Calculated properties

BeZn$_3$O$_4$ in I-42m, tetragonal (under 2.5 GPa pressure) was studied in r²SCAN, where its min. optical phonon freq. at Γ (imag. as negative) equals 143.4 cm-1.

Within r²SCAN+SOC, ordered Li$_3$As$_{0.5}$Sb$_{0.5}$ in P-6m2, hexagonal is found to have a computed direct band gap of 1.870 eV.

monoclinic BeAlSiPN2 in Cc, monoclinic was studied in r²SCAN, where its effective mass of electrons equals 0.56 m₀.

FrCs$_2$ScF$_6$ in I4/m, tetragonal was studied in EV93, where its effective mass of electrons equals 0.49 m₀.